DFT results

[MACE-MPA-0+D3(BJ) (machine-learned potential)] Hf4SSe3Te4 (Pm), Lu substituting for Hf (site 3 of 4), 1 in 8: substitution energy E_sub = -0.49 eV
[r²SCAN] Al₂B₄PAs₅ (No. 8), Sb replacing As (SbAs) (site 3 of 5), 1/15 substitution: lattice parameter a = 13.14 Å, length of lattice vector b = 3.553 Å, cell parameter along the c axis = 8.767 Å, average bond length at the dopant site (4 nearest neighbors) = 2.247 Å, change in average atomic volume = 1.635 %
[MS1] NaGaO₂(1 1 0) slab (No. 122), slab thickness = 3.7 Å: theoretical direct gap Eg,dir = 3.494 eV
[HSE12s] Ba₂CaFeO₆(1 1 0) slab (No. 225), slab thickness = 5.8 Å (remark: doubtful: this k-mesh is coarse for a metal): valence band maximum below the vacuum level = 5.26 eV
[r2SCAN+SOC] Y₂PdGe₂(1 0 0) slab (No. 127), slab thickness = 6.8 Å (remark: doubtful): N(E) within ~0.2 eV of EF = 0.435 states/eV per atom
[GGA-PBEsol] Zr2Ti3Ni2 (C2/m): N(E) within ~0.4 eV of EF = 1.199 states/eV per atom
[WC] chalcopyrite GaAlAs₂(1 1 0) slab (No. 122), slab thickness = 6.0 Å: theoretical direct gap Eg,dir = 0.483 eV
[HSE12] NbPtSi(0 0 1) slab (No. 62), slab thickness = 14.7 Å: theoretical energy gap = 0.00 eV
[r²SCAN] Zr₂V₃W (No. 166), neutral antisite vanadium on the W sublattice, periodic cell with 24 atoms: N(E) within ~0.4 eV of EF = 1.521 states/eV per atom
[LDA] CaPS₃, neutral P vacancy (VP) in a sheet, periodic cell with 40 atoms (remark: doubtful): valence band maximum below the vacuum level = 4.70 eV
[GGA-PBEsol] Zr₂CoGa(0 1 0) slab (No. 11), slab thickness = 3.7 Å: E_vac − EF = 3.99 eV
[r²SCAN] Au₃Ag₅(1 0 0) slab (No. 119), slab thickness = 10.2 Å: surface energy γ = 1.03 J/m2
[r²SCAN] CaLaZn(1 1 0) slab (No. 107), slab thickness = 7.6 Å: surface energy γ = 0.71 J/m2
[LDA] Ag₄SnSb (No. 123): N(E) within ~0.2 eV of EF = 0.326 states/eV per atom
[r2SCAN+D3(BJ)-ATM] Ti3SiC (Pnma), (001) surface, 17.6 Å film: surface energy γ = 2.77 J/m2
[rev-vdW-DF2] Ca2Pt4Ga3Al (P-4m2), neutral Ca vacancy, 30-atom cell: N(E) within ~0.4 eV of EF = 0.411 states/eV per atom
[r²SCAN] CaMg3Mo4O16 (C2): ΔEf = -2.56 eV per atom
[r2SCAN+SOC] VMo₆(0001) slab (No. 166), slab thickness = 12.6 Å: surface energy γ = 3.26 J/m2
[rSCAN] NiAs-type IrSn (P63/mmc): N(E) within ~0.4 eV of EF = 0.383 states/eV per atom
[LDA] MnAgZn(1 1 0) slab (No. 129), slab thickness = 3.9 Å: E_vac − EF = 4.69 eV
[WC] MgZn₂Al₃Sb₃Te₃ (No. 8): me* = 0.09 m0
[HSE] RbKZrCl6 (I-4) (remark: doubtful): me* = 2.53 m0
[HSE] Y₂Zn₄GaAl₃ (No. 115), Sn replacing Ga (SnGa), 1/4 substitution: N(E) within ~0.4 eV of EF = 0.191 states/eV per atom
[r²SCAN] Ta₂Mo₅(0 0 1) slab (No. 139), slab thickness = 11.1 Å: E_vac − EF = 3.87 eV